Formula  Space group  Method  Result
ZnGe4P2  No. 141  r2SCAN+rVV10  calculated band gap 0.0 eV
CuMg2InTe4  No. 121  r2SCAN+rVV10  shear modulus 16 GPa; Young's modulus 44 GPa
Y2HPO2  Cmcm  r2SCAN+D4  volume 15 Å³ per atom
Li2Rh  No. 194  r²SCAN  shear modulus 20 GPa; Young's modulus 53 GPa